Simulation summary

Within PBEsol, AuAg (C2/m, no. 12) (remark: doubtful) is found to have an a-axis length of 4.040 Å, a b of 4.028 Å and a ρ_calc of 15.09 g cm⁻³.

RbK2ScCl6 (R-3) (+1% uniaxial strain along [11-20]) was studied in r²SCAN+D3(BJ), where its lowest q = 0 optical phonon frequency ν_opt (minus sign if imaginary) equals 59.88 1/cm, its mean electronic dielectric constant ε∞ equals 2.483 and its directionally averaged long-wavelength refractive index equals 1.576.